Computed values

Ru(0001) (clean surface), C atom (in C14H16Ru; bonded to 3 H and C; one of 2 alike) of reacted Ru(EtCp)2 (split into C14H16Ru (on Ru) and 2 × H (on Ru)), coverage = 0.99/nm2 | r2SCAN ΔSCF on r2SCAN+rVV10 geometries (remark: not checked against measurements; other products may be lower) | initial-state part of the C 1s shift (relative to C bonded to 3 H and C in gaseous Ru(EtCp)2, after adding the adsorbate-free surface's work function): 1.54 eV
clean TiN(100) surface, C atom (bonded to 2 H and 2 C; one of 2 alike) of intact adsorbed BuNH2, coverage = 0.86/nm2 | r2SCAN ΔSCF on r2SCAN+rVV10 geometries (remark: not checked against measurements) | initial-state part of the C 1s shift (relative to C bonded to 2 H and 2 C in gaseous BuNH2, 1.52 and 1.52 Å from its heavy neighbours, after adding the adsorbate-free surface's work function): 0.66 eV
bare Si(100), with buckled dimers (p(2×2)), C atom (bonded to O and S, and to Si of the surface) of intact adsorbed COS, coverage 0.85 per nm² | r2SCAN ΔSCF on r2SCAN+rVV10 geometries (remark: not checked against measurements; partly dissociated, with a bond stretched by over 18%) | initial-state part of the C 1s shift (relative to C bonded to O and S in gaseous COS): -0.91 eV
Mo(110) (clean surface), C atom (in C2H5Zn; bonded to 2 H, C and Zn) of the adsorbed product of the step ZnEt2 → ZnEt* + Et*, coverage = 0.89/nm2 | r2SCAN ΔSCF on r2SCAN+rVV10 geometries (remark: not checked against measurements; the product may have lower forms) | initial-state part of the C 1s shift (relative to C bonded to 2 H, C and Zn in gaseous ZnEt2, after adding the adsorbate-free surface's work function): 0.55 eV